Calculated properties

## hafnium zirconium nitride (HfZr4N6) in C2/m
DFT-PBEsol results
shear modulus G: 152 GPa
modulus of elasticity: 372 GPa

## CsSbTeO6 in Imma
DFT-r2SCAN results
shear modulus G: 90 GPa
modulus of elasticity: 220 GPa

## Hf-In compound Hf3In4 in P4/mbm
DFT-r2SCAN results
shear modulus G: 41 GPa
modulus of elasticity: 107 GPa

## Pt-Ag compound Pt2Ag3 in R-3m
DFT-r2SCAN results
shear modulus G: 53 GPa
modulus of elasticity: 144 GPa

## hafnium tantalum carbide (Hf2Ta2C3) in C2/m
DFT-r2SCAN results
shear modulus G: 156 GPa
modulus of elasticity: 383 GPa

## α-quartz beryllium fluoride in P3121
DFT-r2SCAN results
shear modulus G: 25 GPa
modulus of elasticity: 56 GPa

## lithium silver chloride (LiAgCl4) in C2/c
r2SCAN+D4 results
shear modulus G: 9 GPa
modulus of elasticity: 22 GPa

## Cu-Au-Al compound CuAu6Al2 in Fmmm
r2SCAN+rVV10 results
shear modulus G: 24 GPa
modulus of elasticity: 68 GPa

## manganese cobalt boride (Mn2CoB2) in P4/mbm
DFT-r2SCAN results
shear modulus G: 160 GPa
modulus of elasticity: 386 GPa

## ordered In0.5GaAl0.5O3 in C2/c
r2SCAN+rVV10 results
shear modulus G: 79 GPa
modulus of elasticity: 207 GPa

## Cu-Ag compound Cu4Ag in P4/nmm
DFT-r2SCAN results
shear modulus G: 32 GPa
modulus of elasticity: 90 GPa

## magnesium iron vanadium oxide (Mg3Fe4V6O24) in P-1
r2SCAN+U results
shear modulus G: 46 GPa
modulus of elasticity: 120 GPa